VASP (PBE, rigid bands) predicts that the H/Si$_1$Ge$_1$/H slab under 1% compressive strain with a sheet hole density of 1.5×10¹³ cm⁻² has a Stark-induced change in the band gap of -68 meV, a voltage on the gate of -0.944 V and a capacitance-equivalent thickness t$_{CET}$ of 1.71 nm.